DD-PBE0 on HSE06 geometries gives the C-vacancy pair (C_Ge–V_Ge) in diamond-cubic Ge (at the measured lattice, charge -2, spin 1, about Cs symmetry, nucleus: Ge with 4 Ge at 2.46 to 2.51 Å, 4.92 Å from the atom with the most spin, mean of 2 alike) (remark: the isotropic part lacks core polarization) an isotropic ⁷³Ge hyperfine constant of -3.42 MHz and a uniaxial part (A∥ − A_iso)/2 of the Ge-73 hyperfine tensor of -0.52 MHz.

PBEsol on HSE06 geometries gives substitutional Cd on the Ge site (Cd_Ge) in rutile GeO2 (space group P42/mnm) (charge -1, spin 1/2, about D2h symmetry, nucleus: Ge with 6 O at 1.83 to 1.93 Å, 2.92 Å from the atom with the most spin, mean of 2 alike) (remark: the isotropic part lacks core polarization) an isotropic ⁷³Ge hyperfine constant of 7.35 MHz and a uniaxial part (A∥ − A_iso)/2 of the Ge-73 hyperfine tensor of -0.19 MHz.